Computed values

Crystal & Space group & System & Functional & Result & measured \\
\hline
4H-SiC & P63mc & started as P63mc (form 1) & PBEsol & lattice constant a 3.078 Å; lattice constant c 10.08 Å; density 3.221 g/cm³; mean distance to the nearest neighbour 1.885 Å; shortest distance from Si to another atom 1.883 Å & a = 3.073, c = 10.053 Å (4H, 300 K, X-ray diffraction), density = 3.18 g/cm³ (4-layer polytype, ceramic, sintered, mixed 4H/6H, powder with 0.38 wt% O) \\
tetragonal barium titanate & - & - & PBEsol & lattice constant a 3.968 Å; lattice constant c 4.070 Å; density 6.045 g/cm³; mean distance to the nearest neighbour 2.089 Å; shortest distance from Ti to its first shell of neighbours 1.840 Å; longest distance from Ti to its first shell of neighbours 2.229 Å & a = 3.99, c = 4.03 Å (tetragonal perovskite, 298 K, diffraction), density = 6.1 g/cm³ (filler, printed as specific gravity) \\
WSSe & P3m1 & - & PBE+D3(BJ) & lattice constant a 3.215 Å; lattice constant c 24.91 Å; density 8.783 g/cm³; mean distance to the nearest neighbour 2.462 Å & - \\
tetragonal BST50 & P4/mmm & -0.75% equibiaxial strain in (001) & LDA & lattice constant a 5.488 Å; lattice constant c 3.922 Å; density 5.858 g/cm³; mean distance to the nearest neighbour 2.104 Å; shortest distance from Sr to its first shell of neighbours 2.736 Å; longest distance from Sr to its first shell of neighbours 2.744 Å & - \\
AlSbO4 & P3121 & -3% biaxial strain in the (0001) plane & PBE & lattice constant a 5.174 Å; lattice constant c 12.16 Å; density 3.761 g/cm³; mean distance to the nearest neighbour 1.791 Å; shortest distance from Sb to its first shell of neighbours 1.887 Å; longest distance from Sb to its first shell of neighbours 1.895 Å & - \\
Sr2TiSnO6 & I4/m & - & PBE & lattice constant a 5.647 Å; lattice constant c 8.107 Å; density 5.624 g/cm³; mean distance to the nearest neighbour 2.114 Å & - \\
tetragonal FeCdMg$_{6}$O$_{8}$ & P4/mmm & +1% equibiaxial strain in (001) & PBE & lattice constant a 4.424 Å; lattice constant c 8.584 Å; density 4.369 g/cm³; mean distance to the nearest neighbour 2.109 Å; shortest distance from Cd to its first shell of neighbours 2.212 Å; longest distance from Cd to its first shell of neighbours 2.286 Å & - \\
monoclinic Co$_{3}$LiCs$_{2}$F$_{12}$ & C2/m & - & PBE+U & lattice constant a 12.46 Å; lattice constant b 7.432 Å; lattice constant c 7.256 Å; β of the conventional cell 123.5 ° & - \\